Simulation summary

| formula | symmetry | case | functional | remark | ⁷⁵As nuclear quadrupole coupling constant [MHz] |
|---|---|---|---|---|---|
| zinc-blende gallium arsenide | F-43m | vacancy–arsenic complex (V(Ga)–As(Ga)), charge 0, spin 1/2, about C1 symmetry, nucleus: As with 3 Ga at 2.43 to 2.46 Å, with the most spin | r2SCAN on HSE06 geometries | probably depends on the cell's size; rough, as it's sensitive to the k-mesh | 58.7 |